crystal	case	method	remark	result
pristine monoclinic HfO2(-111)	O atom (in HO2; bonded to O, and to 2 Hf of the surface) of reacted H2O2 (split into HO2 (on Hf) and H (on O)), coverage 0.76 per nm²	r2SCAN+rVV10	other products may be lower	bond length O-O 1.48 Å; shortest bond length O-Hf (to the surface) 2.19 Å; longest bond length O-Hf (to the surface) 2.65 Å; height above the adsorbate-free surface's top heavy atom 0.3 Å
an isolated pair of neutral Cu and Pt atoms	lowest electronic state found, relative to the separate atoms	scalar-relativistic PBE0	not checked against measurements; lacks spin-orbit coupling, which matters here	interaction energy (1.6 Å apart) 7.448 eV; interaction energy (1.8 Å apart) 0.934 eV; interaction energy (2 Å apart) -1.494 eV; interaction energy (2.2 Å apart) -2.225 eV
hexafluoroacetylacetone (enol) adsorbed on amorphous SiO2 with 4.1 OH per nm²	coverage 0.69 per nm², intact	rev-vdW-DF2//r2SCAN+rVV10	the same calculation in r2SCAN+rVV10 missed its lab check; one small patch, and a learned potential made the glass; the surface is metastable, as it has a lower form	adsorption energy (negative if bound) -0.80 eV
layered hexagonal (held flat) GaN with La on 16.7% of the cation sites	clamped to the wurtzite phase's (0001) plane at -1% biaxial strain, one quasi-random Ga40La8N48 cell	DFT (LDA)	not checked against measurements	energy relative to the wurtzite film 467.1 meV per formula unit
reduced-density amorphous InGaZnO4 (ρ = 5.24 g cm⁻³)	O atom (bonded to 4 In; 3.54 Å from the defect) at an O vacancy (charge 0; the missing O was bonded to 1 In, 1 Ga and 1 Zn; nearest metals Ga at 1.5 Å, In at 1.9 Å, Zn at 3.0 Å, Zn at 3.4 Å and Zn at 3.7 Å)	LAK on r2SCAN geometries	such values missed their lab check; a learned potential made the glass	quadrupole coupling C_Q of ¹⁷O 1.84 MHz
gaseous Mn(MeCp)(CO)	name: carbonyl(methylcyclopentadienyl)manganese	B2GP-PLYP-D3(BJ)//ωB97X-D3(BJ)	not checked against measurements; spin-contaminated	vertical ionization energy 6.14 eV; adiabatic electron affinity 0.47 eV; anion vertical detachment energy 0.70 eV
subsurface interstitial O under the Ru/Si-terminated CsCl-type RuSi(110) surface	the most weakly bound atom of an adsorbed layer of 5.5 O atoms/nm² (4 per cell), with the others left on the surface, most stable site 2.15 to 4.3 Å deep	rev-vdW-DF2	the layer reconstructs the surface, and other reconstructions may be lower	largest displacement of a host atom (in the cell, from all its O atoms together) 0.85 Å; strain energy of the host lattice (in the cell, from all its O atoms together) 3.71 eV
the reaction NH2NH* → NH2* + NH* on N/Ti-terminated TiN(100)	-	optB88-vdW//rev-vdW-DF2	not checked against measurements	reaction energy (each species adsorbed separately) -0.81 eV
gas-phase reaction ZnCl(OMe) → ZnHCl + HCHO	-	r2SCAN-D4//PBE0-D3(BJ)	not checked against measurements	activation enthalpy at 298 K (one step) 144.0 kJ/mol
(110) surface of molybdenum carrying 3.6 I per nm² on the terrace	etch step *MoI3 + *I → MoI4(g) (the Mo is an adatom, and takes I from the terrace), 1.12 nm² cell	rev-vdW-DF2//r2SCAN+rVV10	not checked against measurements; the open-shell product is less sure	overall barrier (largest rise from any state to a later one, desorption included) 6.74 eV
dissociation of adsorbed O3 into adsorbed O2 and O on Ru(10-15)	-	optB88-vdW//rev-vdW-DF2	the same calculation in rev-vdW-DF2 missed its lab check; it probably has a faster way to split; no saddle, as the path falls straight to the products; further bonds break past the saddle	energy of the proposed path's top above the adsorbed reactant 0.18 eV; energy of the proposed path's top relative to the gas-phase reactant -3.90 eV
bulk solid Fe2(CO)6(S2)	molecular crystal, space group P-1, 2 formula units per primitive cell	r2SCAN+rVV10//rev-vdW-DF2	the same calculation in rev-vdW-DF2 missed its lab check on differences between like compounds; melting and decomposition are ignored	log10 of the vapor pressure in Pa (-25 °C) -3.4; log10 of the vapor pressure in Pa (25 °C) -0.1; log10 of the vapor pressure in Pa (75 °C) 2.3; sublimation temperature at a vapor pressure of 1 Torr 345 K
amorphous In-Ga-Zn oxide (In:Ga:Zn = 1:2:1)	In atom (bonded to 5 O; 3.97 Å from the defect) at interstitial H (charge -1; as H on metal; nearest metals Ga at 1.6 Å, Ga at 2.4 Å, Ga at 2.7 Å, Ga at 2.8 Å and Zn at 3.4 Å)	DFT-r2SCAN	such values missed their lab check, which had only other elements; a learned potential made the glass; usually not the lowest form at this charge	quadrupole coupling C_Q of ¹¹⁵In -287 MHz; field-gradient asymmetry η 0.46
free pair of neutral boron and cesium atoms	lowest electronic state found, classical scattering by the repulsive part of the potential, by centre-of-mass energy	scalar-relativistic LDA	not checked against measurements	momentum-transfer cross section (at 100 eV) 3.05 Å²; momentum-transfer cross section (at 300 eV) 1.63 Å²
the gas-phase dissociation Ta(allyl)Cl4⁻ → TaCl4⁻ + allyl	-	ωB97M-V//ωB97X-D3(BJ)	not checked against measurements; a ground state's spin is unsure	dissociation energy at 0 K 2.50 eV
the reaction CH3NC(CH3)NCH* → CH3NC(CH3)NC* + H* on Co/Si-terminated CoSi(100)	-	r2SCAN+rVV10//rev-vdW-DF2	the same calculation in rev-vdW-DF2 missed its lab check; the saddle has no imaginary mode on a rigid slab; a much lower path may exist; the slab's lower magnetic state isn't used	activation barrier from the adsorbed reactant 1.09 eV